Simulation summary

Formula, System, Theory, Remark, Result
clean Ru(0001) surface, "reaction C2F3O2* → C2F3O* + O* at a full inhibitor layer of CF3COOH (bound by CF3COOH → C2O2F3* + ½ H2; 6.3 per nm²), 1.57 nm² cell", transition-state theory on r2SCAN+rVV10, this method missed its lab check on layers' densities and losses; the products may lie far above their lowest places; with estimated vibrations, log10(k_−1/s⁻¹) for the reverse step at 250 °C 8.5
bare Mo(110), "reaction C3H7Si* → C3H7* + Si* at a full inhibitor layer of trichloro(propyl)silane (bound by Si(nPr)Cl3 → SiC3H7* + 3 Cl*; 2.0 per nm²), 1.54 nm² cell", transition-state theory on r2SCAN+rVV10, this method missed its lab check on layers' densities and losses; other bonds change too; the products may lie far above their lowest places; with estimated vibrations, log10(k_−1/s⁻¹) for the reverse step at 250 °C 7.9
clean W(110) surface, "reaction C4H9S* + NH3 → BuSH + NH2* at a full inhibitor layer of butanethiol (bound by BuSH → C4H9S* + ½ H2; 6.1 per nm²), 1.48 nm² cell, gas at 10 Pa", transition-state theory on r2SCAN+rVV10, this method missed its lab check on layers' densities and losses, "log10(k_−1/s⁻¹) for the reverse step at 250 °C 7.2; Arrhenius activation energy for desorption of the gaseous product at 250 °C 1.11 eV; log10 of the frequency factor for desorption of the gaseous product in s⁻¹ at 250 °C 18.5; lg(k_des/s⁻¹) for gaseous product desorption, T = 250 °C 7.8; log10 γ (γ = reaction probability per collision) at 250 °C -14.9"
bare Cu(111), "reaction Ta(NtBu)(NMe2)3 → Ta(NtBu)(NMe2)2* + NMe2* (Ta(NtBu)(NMe2)3 = (tert-butylimido)tris(dimethylamido)tantalum) at a full inhibitor layer of butanethiol (bound by BuSH → C4H9S* + ½ H2; 6.1 per nm²), 1.48 nm² cell, gas at 10 Pa", transition-state theory on rev-vdW-DF2//r2SCAN+rVV10, "not checked against measurements; a higher saddle may lie on the way; a product has no bond to the surface, and might desorb; a surface atom is drawn up, over an unknown barrier; from a constrained structure, not a true saddle; includes a rearrangement of the surface; with estimated vibrations", log10(k_−1/s⁻¹) for the reverse step at 250 °C 6.9
F-terminated amorphous HfO2 (6.7 F nm⁻²), "reaction MoO2Cl2 → MoO2Cl* + Cl* (with one of the surface's O pulled off it and onto the Mo in the product's settled form), 1.19 nm² cell, gas at 10 Pa", transition-state theory on optB88-vdW//r2SCAN+rVV10, r2SCAN+rVV10 missed its lab check on sticking probabilities; one patch of a glass that a learned potential made; the slab has a lower form, log10(k_−1/s⁻¹) for the reverse step at 250 °C 2.3
"bare cubic TaN(100), distorted", "reaction Ru(EtCp)(dmpd) → C14H19Ru* + H* (by C-H scission, on the surface's metal atoms; Ru(EtCp)(dmpd) = (2,4-dimethylpentadienyl)(ethylcyclopentadienyl)ruthenium), 1.54 nm² cell, gas at 10 Pa", transition-state theory on r2SCAN+rVV10, this method missed its lab check on sticking probabilities; a higher saddle may lie on the way; a structure isn't fully relaxed; its electronic state is in doubt; other bonds change too; the ideal slab's distortion is peculiar to this cell, log10(k_−1/s⁻¹) for the reverse step at 250 °C 3.6; log10 γ (γ = reaction probability per collision) at 250 °C 0.0
β-Si3N4(0001) slab with surface densities of 6.0 nm⁻² for Cl and 6.0 nm⁻² for NH, "reaction Cl* + RuO4 → RuO4Cl* (bound by one of its O in the place of that Cl), 1.50 nm² cell, gas at 10 Pa", transition-state theory on HSE06-D3(BJ)//r2SCAN+rVV10, r2SCAN+rVV10 missed its lab check on sticking probabilities; a lower path may exist; its electronic state is in doubt, log10(k_−1/s⁻¹) for the reverse step at 250 °C -1.0
bare TiN(100), "reaction SiC3H9* + Cl* → SiC2H6Cl* + CH3* at a full inhibitor layer of chlorotrimethylsilane (bound by SiMe3Cl → SiC3H9* + Cl*; 2.2 per nm²), 1.78 nm² cell", transition-state theory on optB88-vdW//r2SCAN+rVV10, r2SCAN+rVV10 missed its lab check on layers' densities and losses; the products may lie far above their lowest places; with estimated vibrations, log10(k_−1/s⁻¹) for the reverse step at 250 °C 8.8
a-Al2O3 with a surface OH coverage of 7.2 per nm², "reaction O-H* + MoO2(acac)2 → O-MoO2(acac)* + Hacac (MoO2(acac)2 = bis(acetylacetonato)dioxomolybdenum) at a full inhibitor layer of (dimethylamino)trimethylsilane (bound by SiMe3(NMe2) + H* → SiC3H9* + C2H7N; 2.7 per nm²), less one molecule per cell,, 1.11 nm² cell, gas at 10 Pa", transition-state theory on optB88-vdW//r2SCAN+rVV10, not checked against measurements; one patch of a glass that a learned potential made; the slab has a lower form; with estimated vibrations, "log10(k_−1/s⁻¹) for the reverse step at 250 °C 1.3; Arrhenius activation energy for desorption of the gaseous product at 250 °C 0.93 eV; lg(k_des/s⁻¹) for gaseous product desorption, T = 250 °C 9.0; log10 γ (γ = reaction probability per collision) at 250 °C -0.3"
H-passivated Si(100)-2×1 with each dimer atom bonded to one H, "reaction Si-H* + Ru(tmm)(CO)3 → Si-Ru(CO)3(tmm·H)* (Ru(tmm)(CO)3 = tricarbonyl(trimethylenemethane)ruthenium), 1.18 nm² cell, gas at 10 Pa", transition-state theory on optB88-vdW//r2SCAN+rVV10, "r2SCAN+rVV10 missed its lab check on sticking probabilities; from a constrained structure, not a true saddle; with estimated vibrations", log10(k_−1/s⁻¹) for the reverse step at 250 °C -9.4; log10 γ (γ = reaction probability per collision) at 250 °C -13.9
a-SiO2 with a surface OH coverage of 4.1 per nm², "reaction [C6H5O3P]H* + MoO2Cl2 → [C6H5O3P]MoO2Cl* + HCl at a full inhibitor layer of phenylphosphonic acid (bound by PhPO3H2 + OH* → PC6H6O3* + H2O; 3.4 per nm²), less one molecule per cell,, 1.45 nm² cell, gas at 10 Pa", transition-state theory on r2SCAN+rVV10, not checked against measurements; a chelated product may be lower; one patch of a glass that a learned potential made; the slab has a lower form; with estimated vibrations, log10(k_−1/s⁻¹) for the reverse step at 400 °C 11.6
hydroxylated m-ZrO2(-111) slab carrying 4.5 bridging OH per nm², "reaction O-H* + HfCp2Cl2 → O-Hf(C5H5)Cl2* + CpH (HfCp2Cl2 = dichlorobis(cyclopentadienyl)hafnium), 1.33 nm² cell, gas at 10 Pa", transition-state theory on optB88-vdW//r2SCAN+rVV10, r2SCAN+rVV10 missed its lab check on sticking probabilities; a higher saddle may lie on the way; a lower path may exist; other bonds change too, log10(k_−1/s⁻¹) for the reverse step at 250 °C 9.1; log10 γ (γ = reaction probability per collision) at 250 °C -0.1